compound, case, theory, remark, result
a-GaZnO (Ga:Zn = 1:1), "O atom (neighbours Zn at 1.87 Å (which has 4 O), Zn at 1.99 Å (4 O), Zn at 2.00 Å (4 O), Zn at 2.28 Å (5 O)), defect-free, quenched sample 4, 1 eV broadening, energy scale calibrated to ZnO's measured peak", r²SCAN with a full core hole, such values missed their lab check; a learned potential made the glass, leading-edge position of the O K-edge XAS at σ_abs = 0.25 Mb 531.77 eV; spectral centroid E_c of the oxygen K-edge absorption in the range 528 to 548 eV 538.27 eV; O K-edge XAS peak position (1st of 2 peaks) 533.8 eV; absorption peak position E_peak at the O K edge (peak 2 of 2) 535.9 eV
a-InGaO (In:Ga = 2:1), "O atom (neighbours In at 2.04 Å (which has 5 O), In at 2.15 Å (6 O), In at 2.31 Å (6 O)), defect-free, quenched sample 3, 1 eV broadening, energy scale calibrated to ZnO's measured peak", r²SCAN with a full core hole, such values missed their lab check; a learned potential made the glass, leading-edge position of the O K-edge XAS at σ_abs = 0.25 Mb 530.89 eV; spectral centroid E_c of the oxygen K-edge absorption in the range 528 to 548 eV 538.21 eV; O K-edge XAS peak position (1st of 3 peaks) 532.9 eV; absorption peak position E_peak at the O K edge (peak 2 of 3) 536.5 eV; position of the 3rd of 3 oxygen K-edge X-ray absorption peaks 539.3 eV
amorphous 4:1:1 indium-gallium-zinc oxide, "O atom (neighbours In at 2.09 Å (which has 6 O), In at 2.16 Å (5 O), In at 2.18 Å (5 O), In at 2.26 Å (7 O)), defect-free, quenched sample 7, rearranged to a lower form, 1 eV broadening, energy scale calibrated to ZnO's measured peak", r²SCAN with a full core hole, such values missed their lab check; a learned potential made the glass, leading-edge position of the O K-edge XAS at σ_abs = 0.25 Mb 531.56 eV; spectral centroid E_c of the oxygen K-edge absorption in the range 528 to 548 eV 538.52 eV; O K-edge XAS peak position (1st of 2 peaks) 533.1 eV; absorption peak position E_peak at the O K edge (peak 2 of 2) 539.1 eV
a-InZnO (In:Zn = 1:2), "O atom (of a hydroxyl; neighbours Zn at 2.11 Å (which has 5 O), Zn at 2.13 Å (4 O), In at 2.32 Å (5 O); H at 0.989 Å; 0.99 Å from the defect) at interstitial H (charge +1; as a hydroxyl; nearest metals Zn at 2.4 Å, Zn at 2.5 Å, Zn at 2.6 Å, In at 2.7 Å and Zn at 3.0 Å), 1 eV broadening, energy scale calibrated to ZnO's measured peak", LAK with a full core hole on r²SCAN geometries, such values missed their lab check; a learned potential made the glass, leading-edge position of the O K-edge XAS at σ_abs = 0.25 Mb 533.46 eV; spectral centroid E_c of the oxygen K-edge absorption in the range 528 to 548 eV 539.10 eV; O K-edge XAS peak position (1st of 2 peaks) 537.7 eV; absorption peak position E_peak at the O K edge (peak 2 of 2) 543.2 eV
a-InGaO (In:Ga = 1:5), "O atom (neighbours Ga at 1.80 Å (which has 4 O), Ga at 1.83 Å (4 O), Ga at 2.00 Å (5 O)), defect-free, quenched sample 7, 1 eV broadening, energy scale calibrated to ZnO's measured peak", r²SCAN with half a core hole, such values missed their lab check; a learned potential made the glass, leading-edge position of the O K-edge XAS at σ_abs = 0.25 Mb 533.01 eV; spectral centroid E_c of the oxygen K-edge absorption in the range 528 to 548 eV 539.59 eV; O K-edge XAS peak position (1st of 2 peaks) 536.1 eV; absorption peak position E_peak at the O K edge (peak 2 of 2) 539.3 eV
a-InZnO (In:Zn = 1:5), "O atom (neighbours Zn at 1.91 Å (which has 4 O), Zn at 1.96 Å (4 O), Zn at 2.01 Å (4 O), Zn at 2.24 Å (4 O)), defect-free, quenched sample 4, 1 eV broadening, energy scale calibrated to ZnO's measured peak", r²SCAN with a full core hole, such values missed their lab check; a learned potential made the glass, leading-edge position of the O K-edge XAS at σ_abs = 0.25 Mb 531.67 eV; spectral centroid E_c of the oxygen K-edge absorption in the range 528 to 548 eV 538.42 eV; O K-edge XAS peak position (1st of 3 peaks) 534.8 eV; absorption peak position E_peak at the O K edge (peak 2 of 3) 543.4 eV; position of the 3rd of 3 oxygen K-edge X-ray absorption peaks 547.2 eV
low-density non-crystalline InGaZnO₄ (mass density 5.24 g/cm³), "O atom (neighbours In at 2.07 Å (which has 5 O), In at 2.13 Å (6 O), In at 2.15 Å (5 O)), defect-free, quenched sample 6, 1 eV broadening, energy scale calibrated to ZnO's measured peak", r²SCAN with half a core hole, such values missed their lab check; a learned potential made the glass, leading-edge position of the O K-edge XAS at σ_abs = 0.25 Mb 530.94 eV; spectral centroid E_c of the oxygen K-edge absorption in the range 528 to 548 eV 538.39 eV; O K-edge XAS peak position (1st of 4 peaks) 532.6 eV; absorption peak position E_peak at the O K edge (peak 2 of 4) 537.9 eV; position of the 3rd of 4 oxygen K-edge X-ray absorption peaks 540.1 eV; position of the 4th of 4 absorption peaks at the O K edge 544.8 eV
amorphous 1:3:2 indium-gallium-zinc oxide, "O atom (neighbours Ga at 1.84 Å (which has 4 O), Ga at 1.88 Å (4 O), Ga at 1.98 Å (5 O), In at 2.53 Å (6 O); 2.4 Å from the defect) at an O vacancy (charge +2; the missing O was bonded to 1 In, 2 Ga and 1 Zn; nearest metals In at 2.1 Å, Zn at 2.3 Å, Ga at 2.4 Å, Ga at 2.4 Å and In at 2.8 Å), 1 eV broadening, energy scale calibrated to ZnO's measured peak", r²SCAN with half a core hole, such values missed their lab check; a learned potential made the glass, leading-edge position of the O K-edge XAS at σ_abs = 0.25 Mb 533.27 eV; spectral centroid E_c of the oxygen K-edge absorption in the range 528 to 548 eV 539.46 eV; O K-edge XAS peak position (1st of 3 peaks) 535.2 eV; absorption peak position E_peak at the O K edge (peak 2 of 3) 538.2 eV; position of the 3rd of 3 oxygen K-edge X-ray absorption peaks 542.8 eV
a-GaZnO (Ga:Zn = 1:5), "O atom (of a hydroxyl; neighbours Zn at 2.06 Å (which has 4 O), Zn at 2.14 Å (5 O), Ga at 2.15 Å (5 O); H at 0.970 Å; 0.97 Å from the defect) at interstitial H (charge +1; as a hydroxyl; nearest metals Zn at 2.5 Å, Zn at 2.5 Å, Ga at 2.7 Å, Zn at 2.9 Å and Zn at 3.3 Å), 1 eV broadening, energy scale calibrated to ZnO's measured peak", LAK with a full core hole on r²SCAN geometries, such values missed their lab check; a learned potential made the glass, leading-edge position of the O K-edge XAS at σ_abs = 0.25 Mb 532.79 eV; spectral centroid E_c of the oxygen K-edge absorption in the range 528 to 548 eV 539.01 eV; O K-edge XAS peak position (1st of 2 peaks) 535.8 eV; absorption peak position E_peak at the O K edge (peak 2 of 2) 540.6 eV
amorphous 1:2:1 indium-gallium-zinc oxide, "O atom (neighbours Ga at 1.85 Å (which has 4 O), Ga at 1.86 Å (4 O), Zn at 2.00 Å (4 O); 3.36 Å from the defect) at an O vacancy (charge +2; the missing O was bonded to 2 Ga and 1 Zn; nearest metals Zn at 2.1 Å, Ga at 2.3 Å, Ga at 2.9 Å, Ga at 3.0 Å and Zn at 3.7 Å), 1 eV broadening, energy scale calibrated to ZnO's measured peak", LAK with a full core hole on r²SCAN geometries, such values missed their lab check; a learned potential made the glass, leading-edge position of the O K-edge XAS at σ_abs = 0.25 Mb 532.34 eV; spectral centroid E_c of the oxygen K-edge absorption in the range 528 to 548 eV 538.66 eV; O K-edge XAS peak position (1st of 3 peaks) 534.8 eV; absorption peak position E_peak at the O K edge (peak 2 of 3) 537.9 eV; position of the 3rd of 3 oxygen K-edge X-ray absorption peaks 544.0 eV
a-InZnO (In:Zn = 5:1), "O atom (neighbours Zn at 2.08 Å (which has 4 O), In at 2.09 Å (5 O), In at 2.17 Å (5 O), In at 2.37 Å (6 O)), defect-free, quenched sample 1, 1 eV broadening, energy scale calibrated to ZnO's measured peak", r²SCAN with a full core hole, such values missed their lab check; a learned potential made the glass, leading-edge position of the O K-edge XAS at σ_abs = 0.25 Mb 531.52 eV; spectral centroid E_c of the oxygen K-edge absorption in the range 528 to 548 eV 538.02 eV; O K-edge XAS peak position (1st of 3 peaks) 533.2 eV; absorption peak position E_peak at the O K edge (peak 2 of 3) 537.4 eV; position of the 3rd of 3 oxygen K-edge X-ray absorption peaks 545.8 eV
amorphous 2:1:3 indium-gallium-zinc oxide, "O atom (neighbours Zn at 2.00 Å (which has 4 O), In at 2.05 Å (5 O), In at 2.13 Å (6 O), Zn at 2.18 Å (5 O)), defect-free, quenched sample 6, 1 eV broadening, energy scale calibrated to ZnO's measured peak", r²SCAN with a full core hole, such values missed their lab check; a learned potential made the glass, leading-edge position of the O K-edge XAS at σ_abs = 0.25 Mb 531.99 eV; spectral centroid E_c of the oxygen K-edge absorption in the range 528 to 548 eV 538.24 eV; O K-edge XAS peak position (1st of 2 peaks) 534.2 eV; absorption peak position E_peak at the O K edge (peak 2 of 2) 538.3 eV